- atomic O adsorbed on Ru(0001) precovered with 1.3 hfac per nm², 1.59 nm² cell, hfac: hexafluoroacetylacetonate: RPBE//rev-vdW-DF2 (remark: the same calculation in rev-vdW-DF2 missed its lab check on clean surfaces; the clean surface's cell may differ in width) change in adsorption energy relative to the clean surface (positive = weaker binding) -0.07 eV